pristine Ru(0001), reaction Ti(NMe2)4 → C8H23N4Ti* + H* (by C-H scission; Ti(NMe2)4 = tetrakis(dimethylamido)titanium) at a full inhibitor layer of acetylacetone (enol) (bound by Hacac → C5H7O2* + ½ H2; 2.5 per nm²), 1.57 nm² periodic slab model by rev-vdW-DF2//r2SCAN+rVV10 (remark: not checked against measurements; a product has no bond to the surface, and might desorb; the inhibitors move aside, over an unknown barrier) → energy of the adsorbed products relative to the separated reactants 0.27 eV
aqueous [Co(SO3)(H2O)5], octahedral, quartet, ligand bound by 1 O; ligand, in any protonation state: sulfite by ωB97M-V/SMD//B3LYP-D4 with no outer waters → Co–O(ligand) WBI 0.23, lowest Co–OH2 Wiberg bond index 0.14, Co–H₂O Wiberg bond order (highest value) 0.17
bare Cu(111) surface, F atom (bonded to C; one of 4 alike) of intact adsorbed C2F4, θ = 1.14 nm⁻² by r2SCAN on r2SCAN+rVV10 geometries → Bader atomic charge q(F) in the electronic ground state -0.66 e, Bader charge on F in the core-hole state, including the charge of the hole 0.03 e, adsorbate's uptake of Bader electrons in response to core ionisation (overstates the charge transfer) 0.64, range (max − min) of F 1s shifts over like atoms in the initial-state approximation 0.30 eV
amorphous InGaZnO4, In atom (bonded to 6 O; 2.63 Å from the defect) at interstitial H (charge -1; as a hydroxyl; nearest metals Zn at 2.4 Å, Zn at 2.5 Å, Zn at 2.6 Å, In at 2.6 Å and Ga at 2.8 Å) by r2SCAN meta-GGA (remark: such values missed their lab check, which had only other elements; a learned potential made the glass; it may ionize in a larger cell; metals trap two of the electrons, and in HSE06 such forms are almost never as stable as charge +1) → ¹¹⁵In C_Q 187 MHz, EFG asymmetry parameter η 0.47
the gas-phase reaction Mo(NtBu)2Br2 → Mo(NtBu)2Br + Br by ωB97M-V//PBE0-D3(BJ) → bond dissociation enthalpy (BDE) at 298 K 332.4 kJ/mol, ΔG (298 K, 1 bar) 287 kJ/mol, ΔG (500 K, 1 bar) 255 kJ/mol, ΔG (700 K, 1 bar) 224 kJ/mol
SiH4 on Si-terminated tetragonal MoSi2(112) by detailed balance with unit sticking on r2SCAN+rVV10//rev-vdW-DF2 (remark: the same calculation in rev-vdW-DF2 missed its lab check on binding energies) → log10 k_des(200 °C) in s⁻¹ 11.5, log10 k_des(300 °C) in s⁻¹ 11.7, log10 k_des(400 °C) in s⁻¹ 11.9
β-Si3N4(0001) surface with 6.0 NH2/nm² and 6.0 NH/nm², reaction N-H* + N-SiCl3* → (N)2SiCl2* + HCl (later ligand exchange; following N-H* + SiCl4 → N-SiCl3* + HCl; the grafted Si is bonded to one NH of the surface), 1.50 nm² simulation cell by ωB97M-V//r2SCAN+rVV10 with a CCSD(T) cluster correction (remark: not checked against measurements) → net reaction energy to the desorbed, separated products 1.09 eV, reaction energy to the adsorbed products, before desorption 0.38 eV, energy cost of desorbing the gaseous product from the surface 0.71 eV
an extra Mo atom in organosilicate glass (SiCOH) with one methyl group to three Si, charge 0, mean over cells' lowest sites by HSE06 on r2SCAN geometries (remark: not checked against measurements; the glass is a bond-switching model) → solution energy relative to a free molybdenum atom -0.49 eV
gas-phase reaction [ZnCl(NEtMe)]2 → 2 ZnCl(NEtMe) by a collision-limit estimate on PBE0-D3(BJ) (remark: not checked against measurements) → maximum possible log10 k∞ at 200 °C, k∞ in s⁻¹ 1.1, maximum possible log10 k∞ at 300 °C, k∞ in s⁻¹ 4.5, maximum possible log10 k∞ at 400 °C, k∞ in s⁻¹ 6.9
InCp adsorbed on hydroxylated wurtzite ZnO(0001), with 5.6 bridging OH per nm², molecular adsorption, coverage 0.92 nm⁻² by RPBE-D3//r2SCAN+rVV10 (remark: not checked against measurements; partly dissociated, with a bond stretched by over 18%; the slab has an unscreened polarization field; a bond of the surface opens) → E_ads (negative for stable adsorption) -1.28 eV
gaseous Mo(CF3)Cl5, name: pentachloro(trifluoromethyl)molybdenum by ωB97M-V//ωB97X-D3(BJ) → cation relaxation energy (E_rearranged − E_neutral geometry) -3.48 eV, negative-ion energy change on relaxing from the neutral's geometry -0.30 eV
aqueous oxidation of the Si-As bond of SiH2(OH)-AsH2 (a cluster model of arsenic-doped silicon) by peracetic acid, 3 extra explicit H2O, [etchant] = 1 M, multistep oxidation pathway by r2SCAN-D4/SMD//B3LYP-D4 (remark: this method missed its lab check) → Gibbs energy ΔG of the post-reactive complex relative to the reactants at infinite separation (25 °C) -362.4 kJ/mol